Calculated properties

ordered SnS₁.₂₅Se₀.₅Te₀.₂₅ (Cm), +1.5% biaxial strain in the (001) plane
functional: r2SCAN
calculated smallest direct gap: 0.479 eV